According to r2SCAN, Ni diffusion in bulk fcc Rh (remark: this method missed its lab check) has an activation energy including any defect formation of 3.43 eV.
According to RPBE//rev-vdW-DF2, atomic H adsorbed on Si-terminated tetragonal WSi2(112) precovered with 12.1 F per nm² (1.24 nm² cell) (remark: the same calculation in rev-vdW-DF2 missed its lab check on clean surfaces; the surface itself rearranges; the layer has a lower arrangement that the search missed; the search may have missed a lower arrangement of the layer; may include a further rebuilding of the surface) has a formation energy (against H2(g)) of -0.27 eV and a change in adsorption energy from the clean surface (positive if weaker) of 0.26 eV.
At the optB86b-vdW on r2SCAN geometries level, a manganese interstitial defect in Si<sub>2</sub>Ti (Cmcm, orthorhombic) (remark: not checked against measurements) shows a solution energy (against bulk Mn) of 0.63 eV.
At the LC-ωPBE-D3(BJ)/SMD//B3LYP-D4 level, the aqueous cleavage of the Si-Ge bond of SiF3-Ge(SiH3)3 (a cluster model of SiGe) by OH⁻ (3 further explicit waters, etchant at 1 mol/L, associative path) (remark: this method missed its lab check; in ωB97M-V/SMD it lies below a neighboring minimum, so is no barrier from that side) shows a Gibbs energy of the fourth transition state relative to the separated reactants (H transfer, 25 °C) of -42.8 kJ/mol and a Gibbs energy of the fifth transition state relative to the separated reactants (H transfer, 25 °C) of -47.6 kJ/mol.